Computed values

SevenNet-0 (machine-learned potential) predicts that Ir5Ta3 (Pbam) has a bulk modulus B0 of 292 GPa.
r2SCAN gives a neutral bromine antisite on the osmium site in cubic OsK2Br6 (36-atom supercell) a density of states N(E) averaged over approximately EF ± 0.4 eV of 0.481 states/eV per atom, a spin polarisation of the electronic states near the Fermi level of -53.54 %, a M_tot per cell of 6.808 μB and a max. atomic spin moment ms of 1.694 μB.
DD-r2SCANH gives a neutral Ge vacancy in Ba2GeO4 (P21/m) (28-atom cell) a theoretical widest DOS gap near the Fermi level EF of 5.626 eV and a theoretical HOMO-LUMO energy gap ΔEHL of 5.626 eV.
PBEsol gives a (100) surface slab of Ga2Pt2Ba (around 9 Å in thickness) an a of 4.444 Å, a b-axis length of 10.35 Å, a mean nearest-neighbour (NN) spacing of 2.642 Å and a thickness excluding van der Waals radii of 6.957 Å.
r2SCAN+SOC predicts that the (10-10) face of IrLi2Si3 (P6_3/mmc) (4.3 Å thick layer) (remark: doubtful) has a density of states N(E) averaged over approximately EF ± 0.2 eV of 0.366 states/eV per atom.
PBEsol gives a neutral sulfur vacancy (site 2 of 4) in a sheet of ScPS4 (36-atom supercell) (remark: doubtful) an electron affinity of 4.6 eV.
r2SCAN gives a boron atom occupying a carbon lattice site (next to 3 Nb and 1 Si) in Nb2TaSiC4 (P3m1) (1 of 16 replaced) a density of states N(E) averaged over approximately EF ± 0.4 eV of 0.357 states/eV per atom.
r2SCAN predicts that an aluminum atom occupying a nickel lattice site (site 1 of 3) in Ni7Co (P-6m2) (1 of 21 replaced) has a ΔE_sub of -1.7 eV.
HSE06 gives a neutral zinc vacancy (4-fold site) in Ga4Zn3AgLa2 (P-4m2) (30-atom cell, μi = μi(pure element)) (remark: doubtful: it includes the strain energy of another functional's geometry) a formation enthalpy of 1.8 eV.
PET-OMat-S (machine-learned potential) gives a zinc atom occupying an indium lattice site (next to 1 P and 3 S) in In5P3S3 (Pm) (1 of 15 replaced) a ΔE_sub of 0.5 eV.
HISS gives a freestanding sheet of ScOCl (Pmmn) (1-layer slab) a theoretical minimum direct band gap of 6.943 eV.
HSE06 gives Ru substituting for Cd in ilmenite CdSnO3 (R-3) (1 in 8) a theoretical widest DOS gap near the Fermi level EF of 2.490 eV, a theoretical HOMO-LUMO energy gap ΔEHL of 0.348 eV, a M_tot per cell of 0.000 μB and a max. atomic spin moment ms of 0.000 μB. Experiment gives undoped CdSnO3 (ilmenite, R-3) a band gap of 3.07 eV.
PBEsol gives GaSrSb (Pnma) a bulk modulus B0 of 36 GPa.
PBEsol gives the (101) face of Si4C (I4_1/amd) (10.4 Å thick layer) a density of states N(E) averaged over approximately EF ± 0.2 eV of 0.241 states/eV per atom.
r2SCAN+D3(BJ) predicts that the (11-20) face of Lu2O2Se (P6_3/mmc) (3.7 Å thick layer) has an E_vac − E_VBM of 6.1 eV.
LDA predicts that SnNiNa2O4 (P2/m) has a max. atomic spin moment ms of 1.499 μB.
HSE06 gives a (100) surface slab of BiCdBaF (slab thickness of about 9 Å, indexed in the ordered cell, Bi atoms nearest the surface replaced with P) an electron affinity of 1.7 eV.
PBEsol predicts that NiCu3PtNb (R3m) has an energy relative to the composition-weighted average of NbPtCu4 and NbPtNi4 in their F-43m forms of -4.242 meV per atom.
PBEsol predicts that ZnMn2C (R-3m) (remark: without LO-TO splitting) has a maximum zone-center phonon frequency (no LO-TO splitting) of 662 cm-1.
PBE0@PBE predicts that a freestanding sheet of MoWS3Se (Pm) (1-layer slab) has a theoretical minimum direct band gap of 2.971 eV.
LDA gives the (110) face of BiTl5Te4 (C2/m) (8.8 Å thick layer) a theoretical minimum direct band gap of 0.981 eV.
HSE06 gives a tantalum atom occupying a platinum lattice site in Pt2B (P6_3/mmc) (1 of 16 replaced) a density of states N(E) averaged over approximately EF ± 0.4 eV of 0.354 states/eV per atom.
r2SCAN predicts that the (11-20) face of RuNbZrC (P-6m2) (6.2 Å thick layer) has a work function of 3.5 eV.
MACE-MPA-0 (machine-learned potential) gives AuK5O2Te (P4/mmm) a bulk modulus B0 of 23 GPa.